First-principles data

crystal, symmetry, system, method, remark, theoretical band-gap energy [eV]
AlBN₂, -, "slab cut parallel to the (112̄0) plane, roughly 7 angstroms thick", HSE06@PBE, -, 3.65
CdP₂SnS₆, R3̄, -, DFT (r2SCAN), -, 1.72
GeTe, -, "(100) film, about 12 Å thick", DFT-LDA, -, 0.44
Ga₅AlSb₃P₃, Cm, -, DFT (PBE), doubtful: the gap is so narrow that the bands may be crossed or inverted, 0.11
GeSSe, Pc, -, PBE0@PBE, -, 3.00
ordered GaP₀.₅Sb₀.₅(112̄0) slab, R3m, film 4.1 angstroms in thickness, DFT (PBE), -, 1.45
ordered W₀.₅Mo₀.₅(0 0 1) slab, Imma, film 18.0 angstroms in thickness, DFT-LDA, -, 0.00
YLuScAlO6, R3, -, hybrid DFT (HSE06), -, 6.34
ordered CdI₁.₅Cl₀.₅, R3̄m, -, HSE06@PBE, -, 2.79
ordered Sb₂S₀.₅Se₀.₅Te₂, C2/m, -, hybrid DFT (HSE06), "doubtful: the step to a band edge, which was taken from another method's bands, may not hold here", 0.00
Sr₃P₄(0 1 0) slab, Fdd2, film 12.9 angstroms in thickness, HSE06@PBE, -, 1.58
SnGe, -, "(100) film, about 11 Å thick, with Ta for the outermost Sn", DFT (r2SCAN), -, 0.00